{"formula": "V2CrB6", "sg": "P6/mmm", "case": "no spin", "xc": "r²SCAN", "shear modulus [GPa]": 238, "E [GPa]": 564}
{"formula": "HgZn2Cl6", "sg": "C2/m", "xc": "HSE06", "calculated electronic band gap [eV]": 4.24}
{"formula": "Sc2AlSi2", "sg": "P4/mbm", "xc": "PBE", "atomic volume [Å^3/atom]": 17.5}
{"formula": "LiBe4PSe3", "sg": "P3m1", "xc": "r²SCAN", "ρ_calc [g/cm³]": 3.33, "energy of cohesion [eV atom⁻¹]": 3.77}
{"formula": "ScNiAl", "sg": "Pnma", "xc": "PBE", "net spin moment [Bohr magnetons per atom]": 0.00}
{"formula": "FeIrS4", "sg": "P21/c", "xc": "r²SCAN", "remark": "the magnetic order is undecided", "highest magnetic moment on any atom [Bohr magnetons]": 0.35, "μ_0M [T]": 0.06, "absolute spin polarisation at the Fermi level [%]": 55, "min(E_non-FM) − E_FM [meV per magnetic atom]": 3}
{"formula": "Sr4Mn7As6Se2", "sg": "Cm", "xc": "r2SCAN+rVV10", "remark": "the magnetic order is undecided", "highest magnetic moment on any atom [Bohr magnetons]": 4.16, "μ_0M [T]": 0.00, "min(E_non-FM) − E_FM [meV per magnetic atom]": -283}
{"formula": "CsRbSe", "sg": "Pnma", "xc": "r2SCAN+rVV10", "ρ_calc [g/cm³]": 4.11, "energy of cohesion [eV atom⁻¹]": 2.75}